Calculated properties

Na$_{2}$GeO$_{3}$ (Cmc2$_{1}$, #36) by r2SCAN → computed band gap 3.78 eV
Ag$_{2}$HgSiSe$_{4}$ (Pmn2$_{1}$, #31) by r2SCAN+rVV10 → net moment 0.00 μB per atom
SrPtO3 (Pnma) by r2SCAN → energy of formation -1.71 eV per atom
Mg$_{8}$Zn$_{3}$GaSe$_{12}$ (P1, #1) by HSEsol → energy of formation -1.16 eV per atom